crystal	symmetry	system	theory	remark	result
GaAl4N2P3	R3m	-	HSE	-	computed smallest direct gap 0.469 eV
ordered Ga₀.₇₅Al₀.₂₅As₀.₇₅Sb₀.₂₅	R3m, #160	(0001) in-plane biaxial strain of +2.4%, no out-of-plane cell relaxation	r²SCAN	doubtful: the gap is so narrow that the bands may be crossed or inverted	computed smallest direct gap 0.114 eV
Na2SnBr4	Cmmm	-	HSE	-	computed smallest direct gap 3.586 eV
GeZrTi₂O₈	P422, #89	-	TM	-	computed smallest direct gap 0.686 eV
LaSH	P6̄m2, #187	-	HSE	-	computed smallest direct gap 3.445 eV; harmonic mean of the directional hole effective masses 0.389 m₀
Cd₂MgS₂Se	Imm2, #44	-	r²SCAN	-	computed smallest direct gap 2.065 eV
In₅As₃S₃	Pmm2, #25	-	HSE	-	computed smallest direct gap 1.069 eV
NaH₆PO₆	P2₁2₁2₁, #19	at 5 gigapascals	DD-r²SCANH	-	computed smallest direct gap 10.62 eV
Ag3PO4	P-43n	-0.8% uniaxial strain along [001]	GGA-PBEsol	doubtful: the gap is so narrow that the bands may be crossed or inverted	computed smallest direct gap 0.173 eV
Mg₃BN₃	P4/mmm, #123	-	HSE	-	computed smallest direct gap 1.564 eV
TiBr₂I₂	Cmmm, #65	-	HSEsol	-	computed smallest direct gap 1.097 eV
C₂I₄O₂Pt₂	C2/c, #15	-	HSE06+D3(BJ)	-	computed smallest direct gap 2.643 eV